Simulation summary

Q: What does r2SCAN+rVV10 give for monoclinic (P21/c) Hf0.5Zr0.5O2 with Al on 12.5% of the cation sites and W on 6.25% of the cation sites (stress-free, one quasi-random Hf13Zr13Al4W2O64 cell)?
A: The effective coordination number of W is 5.5, the d$_{mean}$(W), bond length is 1.923 Å, the effective coordination number of O is 3.1 and the d$_{mean}$(O), bond length is 2.073 Å.

Task: estimate the r2SCAN+rVV10 result for rutile TiO2 with 2 In for Ti and 1 W for Ti in 8 formula units (lowest arrangement found, stress-free, space group Imm2) (remark: not checked against measurements).
Answer: effective coordination number of W 4.8, largest tungsten shift from the ideal position 0.27 Å, average bond length at the In sites 2.129 Å, minimum bond length around In 2.115 Å, effective coordination number of In 6 and largest indium shift from the ideal position 0.11 Å